Calculated properties

Within PBE0-D3(BJ), the gas-phase reaction AlMe2(NH2) → AlMe2 + NH2 (remark: not checked against measurements) is found to have a bond dissociation enthalpy (BDE) at 298 K of 438.5 kJ/mol and a ΔrS(298 K, 1 bar) of 162 J/(mol K).

the gas-phase reaction MoCp(CO)2(NO) → MoCp(CO)2 + NO was studied in r2SCAN-D4//PBE0-D3(BJ) (remark: not checked against measurements; a ground state's spin is unsure), where its bond dissociation enthalpy (BDE) at 298 K equals 369.7 kJ/mol.

Within PBE0-D3(BJ), the gas-phase reaction Pt(tfac)2 → Pt(tfac) + tfac (tfac: trifluoroacetylacetonato) (remark: not checked against measurements) is found to have a bond dissociation enthalpy (BDE) at 298 K of 464.9 kJ/mol and a ΔrS(298 K, 1 bar) of 244 J/(mol K).

Within ωB97M(2)//PBE0-D3(BJ), the gas-phase reaction Zr(NMe2)4(NHMe2) → Zr(NMe2)4 + HNMe2 (remark: not checked against measurements) is found to have a bond dissociation enthalpy (BDE) at 298 K of 60.7 kJ/mol.

Within ωB97M(2)//PBE0-D3(BJ), the gas-phase reaction Cr(dmamp)3 → Cr(dmamp)2 + dmamp (dmamp: 1-dimethylamino-2-methyl-2-propoxo) (remark: not checked against measurements) is found to have a bond dissociation enthalpy (BDE) at 298 K of 312.9 kJ/mol.

the gas-phase reaction Sn(OiPr)2 → Sn(OiPr) + OiPr was studied in CCSD(T)//PBE0-D3(BJ) (remark: not checked against measurements), where its bond dissociation enthalpy (BDE) at 298 K equals 356.2 kJ/mol.

the gas-phase reaction SnCl2(NMe2)2 → SnCl(NMe2)2 + Cl was studied in r2SCAN-D4//PBE0-D3(BJ), where its bond dissociation enthalpy (BDE) at 298 K equals 330.4 kJ/mol.

the gas-phase reaction Zn(acac)2(C2H4) → Zn(acac)2 + C2H4 (acac: acetylacetonato) was studied in ωB97M(2)//PBE0-D3(BJ) (remark: not checked against measurements; a ligand is only loosely held), where its bond dissociation enthalpy (BDE) at 298 K equals 11.5 kJ/mol.

the gas-phase reaction AlH2I → AlHI + H was studied in r2SCAN-D4//PBE0-D3(BJ) (remark: not checked against measurements), where its bond dissociation enthalpy (BDE) at 298 K equals 326.8 kJ/mol.

the gas-phase reaction Mn(dmae)2 → Mn(dmae) + dmae (dmae: 2-dimethylaminoethoxo) was studied in PBE0-D3(BJ) (remark: not checked against measurements; the functionals disagree widely), where its bond dissociation enthalpy (BDE) at 298 K equals 400.1 kJ/mol and its ΔrS(298 K, 1 bar) equals 210 J/(mol K).

the gas-phase reaction SF4 → SF3 + F was studied in r2SCAN-D4//PBE0-D3(BJ) (remark: not checked against measurements), where its bond dissociation enthalpy (BDE) at 298 K equals 386.3 kJ/mol.

the gas-phase reaction Fe(dmap)3 → Fe(dmap)2 + dmap (dmap: 1-dimethylamino-2-propoxo) was studied in ωB97M-V//PBE0-D3(BJ) (remark: not checked against measurements; a ground state's spin is unsure), where its bond dissociation enthalpy (BDE) at 298 K equals 256.4 kJ/mol, its Gibbs energy change on reaction at 298 K and 1 bar equals 190 kJ/mol, its Gibbs energy change on reaction at 500 K and 1 bar equals 144 kJ/mol and its Gibbs energy change on reaction at 700 K and 1 bar equals 97 kJ/mol.

Within PBE0-D3(BJ), the gas-phase reaction Mn(iPrCp)2 → Mn(iPrCp) + iPrCp (remark: not checked against measurements; the functionals disagree widely; a ground state's spin is unsure) is found to have a bond dissociation enthalpy (BDE) at 298 K of 254.2 kJ/mol and a ΔrS(298 K, 1 bar) of 253 J/(mol K).

Within ωB97M(2)//PBE0-D3(BJ), the gas-phase reaction MoBr3 → MoBr2 + Br is found to have a bond dissociation enthalpy (BDE) at 298 K of 325.4 kJ/mol.

the gas-phase reaction Li(NEtMe) → Li + NEtMe was studied in PBE0-D3(BJ) (remark: not checked against measurements), where its bond dissociation enthalpy (BDE) at 298 K equals 225.0 kJ/mol and its ΔrS(298 K, 1 bar) equals 125 J/(mol K).

the gas-phase reaction AlEt3(OMe2) → AlEt3 + Me2O was studied in ωB97M(2)//PBE0-D3(BJ) (remark: this method missed its lab check), where its bond dissociation enthalpy (BDE) at 298 K equals 83.8 kJ/mol.